Calculated properties

Within r2SCAN, Sn substituted at the Ti position in non-crystalline Ti42Si8N50 (mean across local environments, one per site) (remark: not checked against measurements; a learned potential made the glass; sites were chosen for an easy hop of the host's atom) is found to have a barrier to hop into a neighbouring Ti vacancy of 0.56 eV.
Within r2SCAN, Si substituted at the Ti position in non-crystalline Ti42C17N41 (mean across local environments, one per site) (remark: not checked against measurements; a learned potential made the glass; some hops end in hardly any well; sites were chosen for an easy hop of the host's atom) is found to have a barrier to hop into a neighbouring Ti vacancy of 1.14 eV.
Si substituted at the Ti position in non-crystalline TiSi (mean across local environments, one per site) was studied in r2SCAN (remark: not checked against measurements; a learned potential made the glass; sites were chosen for an easy hop of the host's atom), where its barrier to hop into a neighbouring Ti vacancy equals 0.48 eV.
Within r2SCAN, Ag substituted at the Ti position in non-crystalline TiSi (mean across local environments, one per site) (remark: not checked against measurements; a learned potential made the glass; only 2 sites gave a value; sites were chosen for an easy hop of the host's atom) is found to have a barrier to hop into a neighbouring Ti vacancy of 0.18 eV.